First-principles data

## amorphous In-Ga-Zn oxide (In:Ga:Zn = 3:1:1), O atom (bonded to 1 In and 2 Ga at 1.96 to 2.11 Å), defect-free, quenched sample 8
r2SCAN with semicore states results
remark: such values missed their lab check; a learned potential made the glass
¹⁷O quadrupolar coupling constant C_Q: 4.48 MHz

## amorphous In-Ga-Zn oxide (In:Ga:Zn = 2:3:1), O atom (bonded to 2 In and 2 Ga; 2.70 Å from the defect) at an O vacancy with one H 2.6 Å away (charge -1; as H on metal; the missing O was bonded to 3 In; the metals nearest to the vacant site are In at 1.5 Å, In at 2.0 Å, In at 2.3 Å, Ga at 3.1 Å and Zn at 3.2 Å)
HSE06 on r2SCAN geometries results
remark: such values missed their lab check; a learned potential made the glass; metals trap two of the electrons, and in HSE06 such forms are almost never as stable as charge +1
¹⁷O quadrupolar coupling constant C_Q: 4.48 MHz

## amorphous In-Ga-O with In:Ga = 3:1, O atom (bonded to 4 In; 3.12 Å from the defect) at interstitial H (charge +1; as a hydroxyl; nearest metals Ga at 2.5 Å, In at 2.5 Å, In at 2.6 Å, In at 2.6 Å and In at 3.1 Å)
r2SCAN results
remark: such values missed their lab check; a learned potential made the glass
¹⁷O quadrupolar coupling constant C_Q: -2.90 MHz
EFG asymmetry parameter η: 0.44

## amorphous Ga-Zn-O with Ga:Zn = 1:2, O atom (bonded to 1 Ga and 3 Zn at 1.88 to 2.10 Å), defect-free, quenched sample 7
r2SCAN with semicore states results
remark: such values missed their lab check; a learned potential made the glass
¹⁷O quadrupolar coupling constant C_Q: -2.33 MHz

## a-InGaZnO4 (cooling rate 3 K/ps), O atom (bonded to 2 In, 1 Ga and 1 Zn at 1.96 to 2.47 Å), defect-free, quenched sample 6
LAK on r2SCAN geometries results
remark: such values missed their lab check; a learned potential made the glass
¹⁷O quadrupolar coupling constant C_Q: 5.22 MHz

## a-InGaZnO (In:Ga:Zn = 1:4:1), O atom (bonded to 2 Ga and 1 Zn; 3.78 Å from the defect) at an O vacancy holding two H (charge +2; as one H on metal and a hydroxyl; the missing O was bonded to 1 In, 1 Ga and 1 Zn; nearest metals Ga at 2.0 Å, In at 2.2 Å, Zn at 2.2 Å, Ga at 3.2 Å and Ga at 3.8 Å)
r2SCAN results
remark: such values missed their lab check; a learned potential made the glass; the sign means little, as η is near 1
¹⁷O quadrupolar coupling constant C_Q: 5.43 MHz
EFG asymmetry parameter η: 0.93

## amorphous Ga-Zn-O with Ga:Zn = 1:1, O atom (bonded to 1 Ga and 3 Zn; 3.92 Å from the defect) at interstitial H (charge +1; as a hydroxyl; nearest metals Zn at 2.5 Å, Ga at 2.5 Å, Zn at 2.5 Å, Zn at 2.6 Å and Ga at 2.8 Å)
r2SCAN results
remark: such values missed their lab check; a learned potential made the glass; includes a lasting rearrangement of the glass
¹⁷O quadrupolar coupling constant C_Q: 4.18 MHz
EFG asymmetry parameter η: 0.53

## a-InGaZnO (In:Ga:Zn = 3:2:1), O atom (bonded to 1 In, 1 Ga and 1 Zn; 3.31 Å from the defect) at an O vacancy (charge 0; the missing O was bonded to 3 In; nearest metals In at 1.7 Å, In at 2.0 Å, In at 2.3 Å, Ga at 3.0 Å and Ga at 3.5 Å)
r2SCAN results
remark: such values missed their lab check; a learned potential made the glass; the sign means little, as η is near 1
¹⁷O quadrupolar coupling constant C_Q: 4.28 MHz
EFG asymmetry parameter η: 0.94

## amorphous In-Ga-O with In:Ga = 2:1, O atom (bonded to 2 In and 2 Ga; 2.63 Å from the defect) at an O vacancy (charge +2; the missing O was bonded to 2 In and 1 Ga; nearest metals Ga at 2.0 Å, In at 2.0 Å, In at 2.5 Å, In at 3.4 Å and In at 3.4 Å)
HSE06 on r2SCAN geometries results
remark: such values missed their lab check; a learned potential made the glass
¹⁷O quadrupolar coupling constant C_Q: 1.60 MHz

## amorphous Ga-Zn-O with Ga:Zn = 2:1, O atom (bonded to 2 Ga and 1 Zn; 3.63 Å from the defect) at interstitial H (charge -1; as a hydroxyl; nearest metals Ga at 2.4 Å, Zn at 2.4 Å, Zn at 2.5 Å, Ga at 3.0 Å and Ga at 3.4 Å)
r2SCAN results
remark: such values missed their lab check; a learned potential made the glass; metals trap two of the electrons; includes a lasting rearrangement of the glass
¹⁷O quadrupolar coupling constant C_Q: 5.40 MHz
EFG asymmetry parameter η: 0.61

## amorphous Ga-Zn-O with Ga:Zn = 5:1, O atom (neighbours Ga at 1.86 Å (which has 4 O), Ga at 1.86 Å (4 O), Ga at 1.97 Å (4 O); 2.4 Å from the defect) at an O vacancy (charge 0; the missing O was bonded to 3 Ga; nearest metals Ga at 1.4 Å, Ga at 1.6 Å, Ga at 2.0 Å, Ga at 2.8 Å and Zn at 3.1 Å)
r2SCAN results
remark: such values missed their lab check; a learned potential made the glass
¹⁷O quadrupolar coupling constant C_Q: 5.81 MHz
EFG asymmetry parameter η: 0.86

## a-InGaZnO (In:Ga:Zn = 5:1:6), O atom (bonded to 3 In and 1 Zn; 3.22 Å from the defect) at an O vacancy (charge 0; the missing O was bonded to 1 In and 3 Zn; nearest metals In at 1.8 Å, Zn at 1.9 Å, Zn at 2.1 Å, Zn at 2.7 Å and Zn at 3.7 Å)
LAK on r2SCAN geometries results
remark: such values missed their lab check; a learned potential made the glass
¹⁷O quadrupolar coupling constant C_Q: 1.84 MHz

## a-InGaZnO (In:Ga:Zn = 10:1:1), O atom (bonded to 2 In and 1 Ga; 3.54 Å from the defect) at interstitial H (charge -1; as a hydroxyl; nearest metals In at 2.6 Å, In at 2.6 Å, In at 2.7 Å, In at 2.8 Å and In at 3.1 Å)
r2SCAN results
remark: such values missed their lab check; a learned potential made the glass; it may ionize in a larger cell; metals trap two of the electrons, and in HSE06 such forms are almost never as stable as charge +1
¹⁷O quadrupolar coupling constant C_Q: 3.43 MHz
EFG asymmetry parameter η: 0.88

## amorphous In-Zn-O with In:Zn = 2:1, O atom (bonded to 4 In; 3.44 Å from the defect) at an O vacancy holding one H (charge -1; as H on metal; the missing O was bonded to 4 In; nearest metals In at 1.7 Å, In at 2.4 Å, In at 2.5 Å, In at 2.5 Å and Zn at 2.8 Å)
r2SCAN results
remark: such values missed their lab check; a learned potential made the glass; it may ionize in a larger cell; metals trap two of the electrons, and in HSE06 such forms are almost never as stable as charge +1; includes a lasting rearrangement of the glass
¹⁷O quadrupolar coupling constant C_Q: -2.43 MHz
EFG asymmetry parameter η: 0.64

## amorphous In-Ga-O with In:Ga = 1:2, O atom (bonded to 1 In and 2 Ga; 3.38 Å from the defect) at interstitial H (charge -1; as H on metal; nearest metals In at 1.8 Å, In at 1.9 Å, Ga at 2.6 Å, Ga at 3.0 Å and Ga at 3.1 Å)
r2SCAN results
remark: such values missed their lab check; a learned potential made the glass; usually not the lowest form at this charge; includes a lasting rearrangement of the glass
¹⁷O quadrupolar coupling constant C_Q: 5.05 MHz
EFG asymmetry parameter η: 0.17

## amorphous In-Ga-O with In:Ga = 1:5, O atom (bonded to 2 In and 2 Ga; 2.47 Å from the defect) at interstitial H (charge -1; as H on metal; nearest metals Ga at 1.7 Å, In at 1.8 Å, Ga at 2.3 Å, In at 2.8 Å and Ga at 3.6 Å)
r2SCAN results
remark: such values missed their lab check; a learned potential made the glass; usually not the lowest form at this charge
¹⁷O quadrupolar coupling constant C_Q: 1.51 MHz
EFG asymmetry parameter η: 0.23

## amorphous Ga2O3, O atom (bonded to 3 Ga; 2.41 Å from the defect) at an O vacancy holding one H (charge -1; as H on metal; the missing O was bonded to 3 Ga; nearest metals Ga at 1.5 Å, Ga at 1.7 Å, Ga at 2.0 Å, Ga at 3.1 Å and Ga at 3.3 Å)
HSE06 on r2SCAN geometries results
remark: such values missed their lab check; a learned potential made the glass; metals trap two of the electrons; the sign means little, as η is near 1
¹⁷O quadrupolar coupling constant C_Q: 4.21 MHz

## amorphous In-Zn-O with In:Zn = 1:5, O atom (bonded to 4 Zn; 3.02 Å from the defect) at an O vacancy (charge 0; the missing O was bonded to 1 In and 3 Zn; nearest metals Zn at 1.7 Å, Zn at 1.9 Å, Zn at 2.0 Å, In at 2.6 Å and Zn at 3.1 Å)
r2SCAN results
remark: such values missed their lab check; a learned potential made the glass; it may ionize in a larger cell
¹⁷O quadrupolar coupling constant C_Q: 2.77 MHz
EFG asymmetry parameter η: 0.39

## a-InGaZnO (In:Ga:Zn = 1:1:2), O atom (bonded to 2 In and 1 Zn; 3.37 Å from the defect) at an O vacancy holding one H (charge +1; as H on metal; the missing O was bonded to 2 In and 2 Zn; nearest metals Zn at 1.7 Å, In at 2.2 Å, In at 2.5 Å, Zn at 2.7 Å and Ga at 3.2 Å)
HSE06 on r2SCAN geometries results
remark: such values missed their lab check; a learned potential made the glass
¹⁷O quadrupolar coupling constant C_Q: 4.64 MHz

## amorphous In2O3, O atom (bonded to 4 In at 2.09 to 2.27 Å) (the lower in coupling of 2 such), defect-free, quenched sample 7
LAK on r2SCAN geometries results
remark: such values missed their lab check; a learned potential made the glass
¹⁷O quadrupolar coupling constant C_Q: -1.73 MHz

## amorphous In-Ga-Zn oxide (In:Ga:Zn = 1:3:6), O atom (of a hydroxyl; neighbours Zn at 1.96 Å (which has 4 O), In at 2.03 Å (4 O); H at 0.993 Å; 0.99 Å from the defect) at interstitial H (charge +1; as a hydroxyl; nearest metals Zn at 2.5 Å, Ga at 2.7 Å, In at 2.8 Å, Zn at 3.0 Å and Zn at 3.1 Å)
LAK on r2SCAN geometries results
remark: such values missed their lab check; a learned potential made the glass
¹⁷O quadrupolar coupling constant C_Q: 6.58 MHz
EFG asymmetry parameter η: 0.79

## amorphous In-Zn oxide (In:Zn = 1:3), O atom (bonded to 4 Zn; 3.77 Å from the defect) at an O vacancy with one H 3.2 Å away (charge -1; as H on metal; the missing O was bonded to 4 Zn; the metals nearest to the vacant site are Zn at 1.5 Å, Zn at 1.6 Å, Zn at 2.0 Å, Zn at 2.7 Å and Zn at 3.2 Å)
r2SCAN results
remark: such values missed their lab check; a learned potential made the glass; it may ionize in a larger cell; metals trap two of the electrons, and in HSE06 such forms are almost never as stable as charge +1
¹⁷O quadrupolar coupling constant C_Q: 2.45 MHz
EFG asymmetry parameter η: 0.76

## amorphous In-Zn-O with In:Zn = 1:2, O atom (bonded to 3 In and 1 Zn; 3.53 Å from the defect) at interstitial H (charge -1; as H on metal; nearest metals Zn at 1.6 Å, In at 2.2 Å, Zn at 2.4 Å, In at 3.1 Å and Zn at 3.1 Å)
HSE06 on r2SCAN geometries results
remark: such values missed their lab check; a learned potential made the glass; usually not the lowest form at this charge
¹⁷O quadrupolar coupling constant C_Q: -1.94 MHz

## amorphous In-Ga-Zn oxide (In:Ga:Zn = 1:2:1), O atom (bonded to 3 In and 1 Ga; 3.57 Å from the defect) at an O vacancy holding one H (charge -1; as H on metal; the missing O was bonded to 1 In and 2 Zn; nearest metals Zn at 1.7 Å, Zn at 1.9 Å, In at 2.3 Å, Ga at 3.3 Å and Ga at 3.7 Å)
LAK on r2SCAN geometries results
remark: such values missed their lab check; a learned potential made the glass; metals trap two of the electrons, and in HSE06 such forms are almost never as stable as charge +1
¹⁷O quadrupolar coupling constant C_Q: 1.80 MHz

## amorphous In-Ga-O with In:Ga = 1:1, O atom (bonded to 2 In and 1 Ga; 3.59 Å from the defect) at an O vacancy (charge +2; the missing O was bonded to 1 In and 2 Ga; nearest metals Ga at 1.9 Å, Ga at 2.1 Å, In at 2.4 Å, In at 3.4 Å and In at 3.6 Å)
HSE06 on r2SCAN geometries results
remark: such values missed their lab check; a learned potential made the glass
¹⁷O quadrupolar coupling constant C_Q: 5.38 MHz

## amorphous In-Zn oxide (In:Zn = 5:1), O atom (bonded to 3 In; 2.11 Å from the defect) at interstitial H (charge +1; as a hydroxyl; nearest metals In at 2.5 Å, In at 2.6 Å, In at 2.7 Å, In at 2.8 Å and In at 3.2 Å)
r2SCAN results
remark: such values missed their lab check; a learned potential made the glass; the sign means little, as η is near 1
¹⁷O quadrupolar coupling constant C_Q: 2.64 MHz
EFG asymmetry parameter η: 0.91